Simulation summary

NbCuAuZn in P4mm; r2SCAN; plasma energy 6.48 eV; rms electron group velocity at EF 6.05 ×10⁵ m/s; electrical resistivity times electron MFP 7.88 ×10⁻¹⁶ Ω m²; minimum plasma energy ħω_p 4.68 eV; largest principal value of ωp 7.21 eV; figure of merit ρλ along the optimal transport axis 6.38 ×10⁻¹⁶ Ω m²
Zr₂GaTe in Cmcm; r²SCAN+rVV10; plasma energy 3.03 eV; rms electron group velocity at EF 4.73 ×10⁵ m/s; electrical resistivity times electron MFP 26.6 ×10⁻¹⁶ Ω m²; minimum plasma energy ħω_p 2.21 eV; largest principal value of ωp 3.71 eV; figure of merit ρλ along the optimal transport axis 17.7 ×10⁻¹⁶ Ω m²